As measured, VN (NaCl type, Fm-3m) has a band gap of 0 eV (a metal, no gap).
Task: estimate the HSE result for vanadium nitride (I4_1md, no. 109).
Answer: theoretical maximum gap around the Fermi energy 0.394 eV and theoretical occupied-unoccupied gap 0.394 eV

Q: What does rev-vdW-DF2 give for OsHBr2Cl4 (C2/m, no. 12)?
A: The formation energy from the elements is -0.45 eV per atom.